First-principles data

monoclinic MgZn₃S₂Se₂ (space group Pm) by HSE06 => V/N 22.2 Å3/atom
orthorhombic MgZn₂Se₂Te (space group Imm2) by HSE06 => V/N 26.2 Å3/atom
Cd2SnPbPAs3 (space group P1) by HSE06 => V/N 28.3 Å3/atom
orthorhombic Y₃IrO₇ (space group Cmcm) by SevenNet-0 (machine-learned potential) => V/N 13.1 Å3/atom
triclinic Co₂Ni₅Pt₃Cu₆ (space group P1) by r²SCAN (remark: doubtful) => V/N 12.0 Å3/atom
monoclinic Mg₄Zr₄Pd₇Pt (space group Cm) by r²SCAN => V/N 17.9 Å3/atom
orthorhombic CuBSSe (space group I2₁2₁2₁) by HSE03+SOC => V/N 15.5 Å3/atom
tetragonal Zr₂PdPtIn₄ (space group P4/mmm) by PET-OMat-S (machine-learned potential) => V/N 20.1 Å3/atom
tetragonal HfTe₄ (space group P4/mcc) by PET-OMat-S (machine-learned potential) => V/N 33.2 Å3/atom
tetragonal SrHfPd₂ (space group P4/mmm) by GGA-PBEsol => V/N 21.2 Å3/atom
trigonal Mg₆PtAg₂ (space group P3̄m1) by GGA-PBEsol => V/N 18.4 Å3/atom
monoclinic Nb₂Sn₃S₇Se₃ (space group Cm) by rVV10 => V/N 24.4 Å3/atom